DFT results

crystal & symmetry & theory & remark & heat of formation [eV/atom] \\
\hline
Mg$_4$AuIn & I422, No. 97 & AM05+SOC & doubtful: it includes the strain energy of another functional's geometry & -0.20 \\